DFT results

When the reaction MoH((CH3)3CN)2Cl* + H* → Mo((CH3)3CN)2Cl* + H2* on Mo(110) is calculated with harmonic transition-state theory on RPBE//rev-vdW-DF2 (remark: probably too high; only an estimate, as no saddle converged; further bonds break past the saddle), the log10 of the site-normalized backward rate constant in s⁻¹ at unit coverages, 300 °C is 9.0.